First-principles data

We ran B3LYP-D4/C-PCM with no outer waters on the [Pd(OH)4(H2O)2] species in an aqueous medium (octahedral, singlet) and found that its highest normal-mode frequency (harmonic) is 3782 cm⁻¹.
We ran scalar-relativistic LDA on an isolated neutral Sr–Sb atom pair (lowest electronic state found, classical scattering by the repulsive part of the potential, by centre-of-mass energy) (remark: not checked against measurements) and found that its momentum-transfer cross section at 100 eV is 5.48 Å², its momentum-transfer cross section at 300 eV is 3.36 Å², its momentum-transfer cross section at 1000 eV is 1.85 Å² and its momentum-transfer cross section at 3000 eV is 0.974 Å².
When [Hf(SO4)(H2O)7]2+ in water (square antiprismatic, singlet, ligand bound by 1 sulfuryl O; ligand, in any protonation state: sulfate) is calculated with ωB97M-V/SMD//B3LYP-D4 with no outer waters, the Hf charge in Knizia's intrinsic atomic orbital scheme is 1.84 e, the SO4 ligand charge (IAO) is -1.37 e, the mean IAO charge of the aqua ligands is 0.22 e and the most positive IAO partial charge among the hydrogen atoms is 0.453 e.
When the gas-phase reaction SiCl(CH3)3 + cyclo[OSiH2OSiH2OSiH2] → Si(CH3)3(OSiH2OSiH2OSiH2Cl) (second reactant: a molecular model of a siloxane ring of three Si; surface modeled: silica) is calculated with ωB97M-V//ωB97X-D3(BJ) (remark: not checked against measurements; part of the path wasn't followed, so the barrier may be higher), the ΔH‡(298 K) relative to separated reactants on the singlet surface is 137.8 kJ mol⁻¹.
When Cu on Ge's site at the 30° Shockley partial in Ge (germanium) (Fd-3m) (Burgers vector 1/6⟨112⟩, line along ⟨110⟩, glide plane (111), core structure: glide set, with its core atoms paired along the line, one defect per 16.1 Å of line) is calculated with dielectric-dependent r²SCAN hybrid on r²SCAN geometries (remark: the same calculation in r2SCAN missed its lab check in Si; an electronic state is unsure), the binding energy to the dislocation (positive = attractive) for a mid-gap Fermi level, charge state -1 at the core and -2 in the bulk is 1.10 eV.
When a defect pair of interstitial O and interstitial O (O_i–O_i) in beta-gallia (C2/m) (in its lowest form at each charge) is calculated with HSE06 (remark: not checked against measurements), the defect level E(+2/0) − E_v, hydrostatic strain with ΔV/V₀ = -1.5% is 1.367 eV, the defect level E(+2/0) − E_v, hydrostatic strain with ΔV/V₀ = +1.5% is 1.327 eV, the defect level E(+2/0) − E_v, (001) biaxial strain of -2% is 1.187 eV, the defect level E(+2/0) − E_v, (001) biaxial strain of +2% is 1.410 eV, the ε(+2/0) − E_VBM under [100] uniaxial stress at -1% strain is 1.323 eV and the ε(+2/0) − E_VBM under [100] uniaxial stress at +1% strain is 1.369 eV.
When the aqueous equilibrium [PbCl3]⁻ + Cl⁻ + H2O ⇌ [PbCl4(H2O)]²⁻ is calculated with PBE0-D3(BJ)/SMD//B3LYP-D4 with no outer waters (remark: the same calculation in ωB97M-V/SMD missed its lab check; the method's mean absolute error on like measurements is 8.8 log units), the binding constant expressed as log10 K at 25 °C is -5.0.
When a substitutional oxygen impurity on a host site 2.2 Å below the stepped (211) face of iridium (O relaxes off the site) is calculated with r²SCAN+rVV10 on rescaled rev-vdW-DF2 geometries (remark: the same calculation in rev-vdW-DF2 missed its lab check on pure metals; metastable, as the impurity lies over 1 eV lower away from the site), the substitution energy ΔE_sub (O reservoir: H2O gas minus H2, Ir reservoir: solid Ir) is 3.49 eV and the segregation energy E_seg with respect to the same type of site at a depth of 4.6 Å (negative if this site is favoured) is -0.70 eV.
We ran transition-state theory on optB88-vdW//r²SCAN+rVV10 on the reaction MoO2Cl2 → MoO2Cl* + Cl* at a full inhibitor layer of acetic acid (bound by AcOH → C2H3O* + O* + ½ H2; 3.9 per nm²) on clean (110) facet of Mo (1.54 nm² cell, gas at 10 Pa) (remark: not checked against measurements; the product can fall back, so it assumes a further step that takes 1 s; with estimated vibrations) and found that its log10 of the net rate per site in s⁻¹ at 250 °C, ignoring competing reactions is -6.5, its log10 of the net rate per site in s⁻¹ at 400 °C, ignoring competing reactions is -5.8 and its log10 of the net rate per site in s⁻¹ at 550 °C, ignoring competing reactions is -7.3.
We ran DD-PBE0 on HSE06 geometries on a defect pair of H at an interstitial site and Ge on a lattice site (H_i–Ge_Si) in diamond cubic silicon (charge 0, spin 1/2, about C3v symmetry, nucleus: Ge with 1 H at 1.71 Å and 3 Si at 2.36 Å, part of the defect and with the most spin) (remark: this charge is never the stable one; probably depends on the cell's size; the isotropic part lacks core polarization) and found that its isotropic ⁷³Ge hyperfine constant is -28.7 MHz and its ⁷³Ge axial hyperfine parameter b (defined by A∥ = a + 2b) is -9.15 MHz.
We ran r2SCAN on an In atom (neighbours O at 2.12, 2.13, 2.15, 2.22 and 2.26 Å; H at 1.83 Å; nearest metal Ga at 3.06 Å; 1.83 Å from the defect) at interstitial H (charge -1; as H on metal; nearest metals In at 1.8 Å, Ga at 2.3 Å, Ga at 2.9 Å, In at 3.0 Å and Ga at 3.2 Å) in amorphous indium-gallium oxide (1:1 In:Ga) (remark: not checked against measurements; a learned potential made the glass; usually not the lowest form at this charge; without the cell's charged background, about 0.2 eV higher per unit of positive charge; with the core hole its sign may differ) and found that its initial-state In 1s core-level binding energy shift relative to the In average in the defect-free film is -0.72 eV and its initial-state In 1s core-level binding energy shift relative to the same atom in the defect-free structure is -0.72 eV.
When N occupying the oxygen site in amorphous 5:1:3 In-Ga-Zn oxide (at an O site originally bonded to Ga at 1.85 Å, Zn at 1.94 Å, Zn at 1.95 Å) is calculated with HSE06 (remark: a learned potential made the glass; not checked against measurements, and a related check on crystals missed; the RPA puts such levels lower in energy; one site in one model), the transition level ε(+/-) measured down from the CBM is 0.75 eV.
When an ordered monolayer of the sulfonic acid C6H6O3S (R-SO3H → RSO3* + H*, R = phenyl, H* on a surface anion) on α-Al2O3 (surface orientation (0001), no adsorbates) (5.11 molecules per nm², 2 per cell) is calculated with rev-vdW-DF2 (remark: includes a rearrangement of the surface), the average number of bonds anchoring the adsorbate to the surface is 2 per molecule and the avg. bond length, adsorbate O to substrate Al is 2.04 Å.
We ran ωB97M-V//ωB97X-D3(BJ) on the gas-phase dissociation AlH2(NEtMe2)⁻ → AlH(NEtMe2) + H⁻ (remark: not checked against measurements) and found that its dissociation energy at 0 K is 1.98 eV.
We ran HSE06 on r²SCAN+rVV10 geometries on wurtzite GaN with 16.7% Ca and 16.7% Hf on the cation sublattice (stress-free, one quasi-random Ga32Ca8Hf8N48 cell, uniform polarization reversal through the layered hexagonal structure) and found that its calculated band gap (at the transition state) is 2.3 eV.
When the gas-phase dissociation CH2FO⁺ (rearranged) → HCOF⁺ + H (parent molecule: fluoromethoxy radical) is calculated with ωB97M-V//ωB97X-D3(BJ) (remark: not checked against measurements), the dissociation energy at 0 K is 5.46 eV.
When an In atom (bonded to 5 O at 2.07 to 2.30 Å) in amorphous mixed oxide of indium, gallium and zinc in the atomic proportions 2:1:1 (defect-free, quenched sample 3) is calculated with HSE06 on r²SCAN geometries (remark: such values missed their lab check, which had only other elements; a learned potential made the glass), the C_Q(¹¹⁵In) is -209 MHz.
We ran r²SCAN + Boltzmann transport with electron-phonon scattering on ZrP (zirconium monophosphide) (Fm-3m) (remark: this method missed its lab check) and found that its phonon contribution to the electrical resistivity at 295 K is 27.6 micro-ohm cm and its electron mean free path at 295 K, ρλ/ρ_ph is 3.43 nm.
When one excess Cu atom in methyl-terminated silicate glass (SiCOH) having 2 methyl groups per 3 Si atoms (charge +2, Fermi level at mid-gap, mean over cells' lowest sites) is calculated with HSE06 on r²SCAN geometries (remark: not checked against measurements; the glass is a bond-switching model), the solution energy with a gas-phase Cu atom as reference is 1.53 eV.
We ran harmonic transition-state theory on RPBE//rev-vdW-DF2 on *RhCl(CO)2 + *H → *Rh(CO)2 + *HCl on Rh(211) (remark: probably too high; no saddle, and the path may rise further; a reactant or product has no intact minimum) and found that its 200 °C forward rate constant per site at unit coverages, log10(k/s⁻¹) is -3.8, its 300 °C forward rate constant per site at unit coverages, log10(k/s⁻¹) is -0.5 and its 400 °C forward rate constant per site at unit coverages, log10(k/s⁻¹) is 1.7.
When MoOCl3 adsorbed on Si-terminated tetragonal MoSi2(112) precovered with 12.1 O per nm² (1.24 nm² cell) is calculated with r²SCAN+rVV10//rev-vdW-DF2 (remark: the same calculation in rev-vdW-DF2 missed its lab check on clean surfaces; the surface itself rearranges; it may split as it lands; the layer has a lower arrangement that the search missed; may include a further rebuilding of the surface), the surface binding energy of the adsorbate, E_b (negative if bound) is -0.70 eV.
We ran DD-PBE0 on HSE06 geometries on a defect pair of H at an interstitial site and a Mg vacancy (H_i–V_Mg) in MgO (magnesia) (Fm-3m) (charge 0, spin 1/2, about C4v symmetry, nucleus: Mg with 6 O at 2.01 to 2.23 Å, 2.23 Å from the atom with the most spin) (remark: HSE06, which gave the structure, may spread the hole too far; the isotropic part lacks core polarization) and found that its ²⁵Mg isotropic hyperfine coupling constant is 5.13 MHz and its dipolar hyperfine constant b(²⁵Mg) with A∥ = a + 2b is -0.93 MHz.
When the reaction BuPO3H2 → O2P(OH)Bu* + H* (by O-H scission; BuPO3H2 = butylphosphonic acid) on Cu2O(100) with a bridging OH density of 5.6 nm⁻², as a model of the native oxide on Cu (1.43 nm² cell) is calculated with HSE06-D3(BJ)//r²SCAN+rVV10 (remark: not checked against measurements), the ΔE_rxn (separated reactants → adsorbed products) is -1.50 eV.
When the gas-phase reaction GaMe2(NEtMe) → GaMe2(NHMe) + C2H4 is calculated with PBE0-D3(BJ) (remark: not checked against measurements), the 298 K reaction enthalpy is 91.0 kJ mol⁻¹ and the ΔrS(298 K, 1 bar) is 163 J/(mol K).